crystal, symmetry, functional, average of the 12 shortest interatomic distances from the C site [angstrom]
monoclinic ordered Zr0.5Ti0.5C, P2/m, DFT-PBEsol, 2.642